Calculated properties

Pd4Sn7Sr3 in P-1, gold replacing palladium (5-fold site), 1 of 8 replaced by DFT-r2SCAN => electronic DOS in a window of about ±0.4 eV centered on the Fermi energy 0.419 states/eV per atom
Y2Pt3PdGa2 in P3m1, neutral Ga interstitial, 32-atom cell by DFT-r2SCAN => electronic DOS in a window of about ±0.4 eV centered on the Fermi energy 0.432 states/eV per atom
4Hb-tantalum diselenide, tellurium replacing selenium (site 1 of 2), 1 of 24 replaced by HSE06+D3(BJ) => electronic DOS in a window of about ±0.4 eV centered on the Fermi energy 0.424 states/eV per atom
Sc2RuAgC in P4/mmm, Si substituting for C, 1 in 6 by DFT-HSE06 => electronic DOS in a window of about ±0.4 eV centered on the Fermi energy 0.435 states/eV per atom
scandium digermanide (ScGe2) in Cmcm, aluminum replacing germanium (next to 2 Ge and 6 Sc), 1 of 36 replaced by DFT-PBEsol => electronic DOS in a window of about ±0.4 eV centered on the Fermi energy 0.426 states/eV per atom
TiMo3C2N2 in P3m1 by DFT-PBEsol => electronic DOS in a window of about ±0.4 eV centered on the Fermi energy 0.430 states/eV per atom, electron spin polarization in an energy window around E_F -2.05 %, largest single-site spin moment (m_max) 0.240 μ_B
C7Hf4Zr3 in R-3m, neutral vacancy on the zirconium sublattice (site 1 of 2), supercell of 42 atoms by TM => electronic DOS in a window of about ±0.4 eV centered on the Fermi energy 0.278 states/eV per atom
Ru6TaW in P4/mmm, neutral vacancy on the tantalum sublattice, supercell of 32 atoms by optB86b-vdW => electronic DOS in a window of about ±0.4 eV centered on the Fermi energy 1.153 states/eV per atom
MnIrCoPb in Imm2 by DFT-HSE06 => electronic DOS in a window of about ±0.4 eV centered on the Fermi energy 0.357 states/eV per atom, electron spin polarization in an energy window around E_F -2.30 %, largest single-site spin moment (m_max) 4.194 μ_B
C2GeSi2Sn in P63mc, antimony replacing tin, 1 of 8 replaced by N12 => electronic DOS in a window of about ±0.4 eV centered on the Fermi energy 0.178 states/eV per atom
Cu3La4Ru in Pmm2 by DFT-r2SCAN => electronic DOS in a window of about ±0.4 eV centered on the Fermi energy 0.798 states/eV per atom
Ag6Se8SnZr in Amm2 by DFT-PBEsol => electronic DOS in a window of about ±0.4 eV centered on the Fermi energy 0.581 states/eV per atom, enthalpy of mixing ΔH_mix from the I-42m end members Ag3SnSe4 and Ag3ZrSe4 4.338 meV/atom
Bi4Mg4Pd5 in R3m by r2SCAN+SOC => electronic DOS in a window of about ±0.4 eV centered on the Fermi energy 0.356 states/eV per atom
Cu4PdSb3Sr2 in C222, arsenic replacing antimony (4-fold site), 1 of 9 replaced by DFT-HSE06 => electronic DOS in a window of about ±0.4 eV centered on the Fermi energy 0.235 states/eV per atom
antiperovskite copper palladium nitride by r2SCAN+rVV10 => electronic DOS in a window of about ±0.4 eV centered on the Fermi energy 0.108 states/eV per atom
Ag4In in I4/m, Li substituting for Ag, 25% Li by DFT (LDA) => electronic DOS in a window of about ±0.4 eV centered on the Fermi energy 0.277 states/eV per atom
Ag5CuSn2 in Fmm2, neutral vacancy on the silver sublattice (site 2 of 5), supercell of 32 atoms by DFT-HSE06 => electronic DOS in a window of about ±0.4 eV centered on the Fermi energy 0.249 states/eV per atom
gamma-titanium aluminide in P4/mmm by optB88-vdW => electronic DOS in a window of about ±0.4 eV centered on the Fermi energy 0.869 states/eV per atom
Ta2N in P-31m, neutral H interstitial, 27-atom cell by DFT-PBEsol => electronic DOS in a window of about ±0.4 eV centered on the Fermi energy 0.397 states/eV per atom
AsHf4Sb in Cmcm by DFT-r2SCAN => electronic DOS in a window of about ±0.4 eV centered on the Fermi energy 0.536 states/eV per atom, enthalpy of mixing ΔH_mix from the I4/mmm end members Hf2As and Hf2Sb 38.28 meV/atom
CoIr3 in C2/m, platinum replacing iridium (next to 3 Co and 9 Ir), 1 of 27 replaced by DFT-r2SCAN => electronic DOS in a window of about ±0.4 eV centered on the Fermi energy 0.956 states/eV per atom, electron spin polarization in an energy window around E_F -17.33 %, total spin moment m_s of the cell 16.82 μ_B, largest single-site spin moment (m_max) 1.911 μ_B
InPdPtSc in F-43m, germanium replacing indium, 1 of 8 replaced by DFT-r2SCAN => electronic DOS in a window of about ±0.4 eV centered on the Fermi energy 0.454 states/eV per atom
ScTiGe in P4/nmm by DFT-PBEsol => electronic DOS in a window of about ±0.4 eV centered on the Fermi energy 0.892 states/eV per atom
AuCu2GaS4 in I-42m, neutral sulfur self-interstitial, supercell of 32 atoms by DFT-PBEsol => electronic DOS in a window of about ±0.4 eV centered on the Fermi energy 0.507 states/eV per atom
FePd7 in Fmmm, nickel replacing palladium (next to 12 Pd), 1 of 28 replaced by DFT-PBEsol => electronic DOS in a window of about ±0.4 eV centered on the Fermi energy 1.141 states/eV per atom, electron spin polarization in an energy window around E_F -23.83 %, total spin moment m_s of the cell 22.44 μ_B, largest single-site spin moment (m_max) 3.331 μ_B
D022 vanadium trialuminide by optB88-vdW => electronic DOS in a window of about ±0.4 eV centered on the Fermi energy 0.288 states/eV per atom
Se2Zr3 in I4/mmm by HISS => electronic DOS in a window of about ±0.4 eV centered on the Fermi energy 0.267 states/eV per atom
Fe7Pt in Im-3m, neutral vacancy on the iron sublattice (next to 6 Fe and 2 Pt), supercell of 32 atoms by r2SCAN+rVV10 => electronic DOS in a window of about ±0.4 eV centered on the Fermi energy 0.542 states/eV per atom, electron spin polarization in an energy window around E_F -53.33 %, total spin moment m_s of the cell 77.64 μ_B, largest single-site spin moment (m_max) 3.034 μ_B
Cd3PbSSeTe2 in Fmmm by DFT (LDA) => electronic DOS in a window of about ±0.4 eV centered on the Fermi energy 0.261 states/eV per atom
AlCo2GeSi in Cm by SCAN => electronic DOS in a window of about ±0.4 eV centered on the Fermi energy 0.347 states/eV per atom
Ag4AlMg3 in I4/mmm by DFT-r2SCAN => electronic DOS in a window of about ±0.4 eV centered on the Fermi energy 0.225 states/eV per atom
copper (Cu) in C2/m, substitutional platinum (site 1 of 2), 1 of 27 replaced by r2SCAN+rVV10 => electronic DOS in a window of about ±0.4 eV centered on the Fermi energy 0.272 states/eV per atom